First-principles data

r2SCAN+D3(BJ)-ATM run on Pt3Se8 [R-3] finished: mean atomic volume = 21 Å3/atom
SevenNet-l3i5+D3(BJ) (machine-learned potential) run on GeScSbSe [P3m1] finished: enthalpy of formation = -0.6 eV per atom
GAM run on La3SbBiAs [C2/c], at 0.5 GPa finished: mean atomic volume = 35 Å3/atom
PBE0 run on AcBr2I [Cmcm], ε_[010] = +2%, uniaxial finished: calculated minimum vertical band gap = 4.632 eV
r²SCAN run on TiNbWAl [I-4m2] finished: average DOS within approximately ±0.4 eV of the Fermi level = 0.566 states/eV per atom
TASK run on CdHg2Zn3Te6 [Pmm2] finished: directional harmonic mean hole mass ⟨1/m_h*⟩⁻¹ = 0.208 m₀
PBEsol run on Ba3In2As3P [C2], pressure: 4 GPa (remark: without LO-TO splitting) finished: maximum zone-center phonon frequency (no LO-TO splitting) = 323 cm^-1
SG4 run on CsLuO2 [R-3m] finished: softest optical mode frequency at q = 0 (negative if unstable) = 49.97 cm^-1